amorphous Ga-Zn oxide (Ga:Zn = 2:1), Ga atom (bonded to 4 O; 2.95 Å from the defect) at an O vacancy holding one H (charge -1; as H on metal; the missing O was bonded to 2 Ga and 1 Zn; nearest metals Ga at 1.4 Å, Zn at 1.8 Å, Ga at 2.2 Å, Ga at 3.1 Å and Ga at 3.2 Å) / r²SCAN (remark: such values missed their lab check; a learned potential made the glass; metals trap two of the electrons) / ⁷¹Ga quadrupolar coupling constant C_Q: 20.5 MHz / asymmetry parameter of the nuclear quadrupole interaction: 0.63
α-cristobalite SiO2(101) slab bearing 4.9 single silanols (≡Si-OH) per square nanometer of surface, band of the bend of OH bonded to Hf and Si (one mode per cell) at the reacting site before the step O-HfCl3* + H → O-HfCl2* + HCl (earlier: HfCl4 binds at O-H and loses Cl as HCl), supercell cross-section 1.6 nm² / r²SCAN+rVV10 (remark: not checked against measurements) / absolute IR intensity A per cell (E-field perpendicular to the surface): 120 km/mol
diamond-cubic Ge [Fd-3m], Si_Ge–S_Ge complex, at the measured lattice, charge +1, spin 1/2, about Cs symmetry, nucleus: Si with 1 S at 2.26 Å and 3 Ge at 2.39 to 2.43 Å, part of the defect, 4.2 Å from the atom with the most spin / DD-PBE0 on HSE06 geometries (remark: the isotropic part lacks core polarization) / Fermi-contact hyperfine coupling a for silicon-29: 0.15 MHz / ²⁹Si anisotropic HFCC A_aniso (A∥ = A_iso + 2A_aniso): -1.98 MHz
a free-standing (-111) film of 6 cation layers cut from monoclinic (P21/c) ZrO2, with 2 H2O taken up on each face, doped with 2 Al for Zr and 1 O vacancy per 44 Å² cell, dopants in the outermost cation layer / PBEsol on r²SCAN+rVV10 geometries (remark: not checked against measurements; includes a lasting rearrangement of the host; sensitive to the arrangement of H) / E_vac offset change vs. undoped film (dopant-side face − far face): -0.70 eV
outward hopping of atomic Cl at the Cu(111) facet, chlorine at 2.0 atoms/nm², subsurface-to-surface, from the lowest-energy site 2.15–4.3 Å deep to the lowest-energy surface site / RPBE on rescaled rev-vdW-DF2 geometries (remark: not checked against measurements; a whole plane shifted sideways, so it may depend on the slab's size; metastable, as a structure with a displaced host atom lies lower; the saddle leads to a state with a displaced host atom; not the effective barrier, as the route passes a lower minimum that would trap the atom) / transition-state energy relative to the initial state, excluding zero-point energy: 0.02 eV
(001)-oriented anatase TiO2 after surface hydroxylation (4.7 × 10¹⁴ terminal OH groups/cm²), Cl atom (bonded to Si) of intact adsorbed Si(nPr)Cl3, adsorbate coverage of 0.78 per nm² / r²SCAN ΔSCF on r²SCAN+rVV10 geometries (remark: not checked against measurements; the real surface's full reconstruction is left out) / Cl 2p3/2 core-level shift relative to Cl bonded to Si in gas-phase Si(nPr)Cl3: -1.33 eV / initial-state part of the Cl 2p3/2 shift (relative to Cl bonded to Si in gaseous Si(nPr)Cl3): -0.14 eV / final-state (screening) part of the Cl 2p3/2 shift (relative to Cl bonded to Si in gaseous Si(nPr)Cl3): -1.19 eV
a-InGaO (In:Ga = 3:1), O atom (bonded to 3 In and 1 Ga; 2.60 Å from the defect) at an O vacancy holding one H (charge -1; as H on metal; the missing O was bonded to 4 In; nearest metals In at 2.0 Å, In at 2.3 Å, In at 2.3 Å, In at 2.3 Å and In at 3.6 Å) / r²SCAN (remark: not checked against measurements; a learned potential made the glass; it may ionize in a larger cell; metals trap two of the electrons, and in HSE06 such forms are almost never as stable as charge +1; without the cell's charged background, about 0.2 eV higher per unit of positive charge; with the core hole its sign may differ) / O 1s binding energy shift in the initial-state approximation, relative to the O mean in the pristine film: 0.37 eV / initial-state oxygen 1s core-electron binding energy minus that of the same atom without the defect: 0.04 eV
monoclinic HfO2, V_O–Nb_Hf complex, charge -3, spin 1, on the O site with 3 Hf at a mean 2.08 Å, about C1 symmetry, nucleus: Hf with 7 O at 2.04 to 2.26 Å, 3.85 Å from the atom with the most spin / r²SCAN on HSE06 geometries (remark: the ground state is unsure) / local spin population from Voronoi analysis: 0.003 electrons